First-principles data

Within GAM, sulfur at the oxygen position (site 3 of 4) in monoclinic BaGa4O7 (C2/c, no. 15) (substituted fraction x = 1/14) (remark: doubtful: it includes the strain energy of another functional's geometry) is found to have a substitution energy of 2.16 eV.